## monoclinic ZrO2 [P21/c], Al on Zr's site next to N on O's site, charge -1, spin 1/2, on the O site with 3 Zr at a mean 2.09 Å, about C1 symmetry, nucleus: O with 3 Zr at 2.04 to 2.17 Å, 2.98 Å from the atom with the most spin
DD-PBE0 on HSE06 geometries results
remark: this charge is never the stable one
¹⁷O Fermi contact term: -4.77 MHz
¹⁷O anisotropic hfi parameter (A∥ − a)/2: -3.61 MHz
eQV_zz/h at the ¹⁷O nucleus: -0.57 MHz
net unpaired spin inside the atomic Voronoi polyhedron: 0.022 electrons

## corundum (Al2O3), vacancy-hafnium pair (VO–HfAl), charge -1, spin 1, about C1 symmetry, nucleus: O with 4 Al at 1.82 to 2.07 Å, 3.05 Å from the atom with the most spin
HSE results
remark: the ground state is unsure
¹⁷O Fermi contact term: -39.1 MHz
¹⁷O anisotropic hfi parameter (A∥ − a)/2: -3.55 MHz
eQV_zz/h at the ¹⁷O nucleus: 2.57 MHz
EFG asymmetry parameter η: 0.55
net unpaired spin inside the atomic Voronoi polyhedron: 0.068 electrons
integrated s spin density inside the atomic PAW sphere: 0.008 electrons

## o-HfO2 [Pca21], tantalum-aluminum pair (TaHf–AlHf), charge +1, spin 1/2, about C1 symmetry, nucleus: O with 1 Al at 1.96 Å and 2 Hf at 2.04 to 2.17 Å, 2.4 Å from the atom with the most spin
PBEsol on HSE06 geometries results
remark: the electron may be partly the host's own
¹⁷O Fermi contact term: -21.7 MHz
¹⁷O anisotropic hfi parameter (A∥ − a)/2: -33.7 MHz
eQV_zz/h at the ¹⁷O nucleus: -2.53 MHz
net unpaired spin inside the atomic Voronoi polyhedron: 0.216 electrons